First-principles data

Cd(0001)–RhSi(001) (FeSi structure) interface; r2SCAN+rVV10; work of separation: 1.58 J/m²; work of adhesion (at most twice the metal's surface energy): 0.92 J/m²; contact angle: 0 degrees; spacing: 2.29 Å
Pm-3n W(110) on I-43d Bi4Ge3O12(110); r2SCAN+rVV10 (remark: this method failed a lab check: work of separation); work of separation: 3.06 J/m²
P21/m Nb2Se3(10-1) on I4/mmm Y2BiO2(103); r2SCAN+rVV10; work of separation: 0.78 J/m²; shortest distance across: 2.31 Å; contact potential: 1.22 eV
TiGe$_2$(111) [Fddd] covered by Al(111) [Fm$\bar{3}$m]; r2SCAN+rVV10; work of separation: 1.61 J/m²; shortest distance across: 2.41 Å; contact potential: -0.31 eV
Fm-3m HfO2(111) on C2/c BeP2(11-1); r2SCAN+rVV10; work of separation: 1.37 J/m²; shortest distance across: 1.59 Å; interface dipole: -0.76 eV
P6422 TaSi2(10-10) on C2/c Nb2O5(001); r2SCAN+rVV10 (remark: this method failed a lab check: work of separation); work of separation: 1.84 J/m²
Immm CsS(011) on Imma MgB7(001); r2SCAN+rVV10; work of separation: 0.98 J/m²; shortest distance across: 1.89 Å; interface dipole: -1.10 eV
Si(100) [Fd$\bar{3}$m] covered by RbTbSe$_2$(10$\bar{1}$1) [R$\bar{3}$m]; r2SCAN+rVV10; work of separation: 0.90 J/m²; shortest distance across: 2.30 Å; interface dipole: -1.87 eV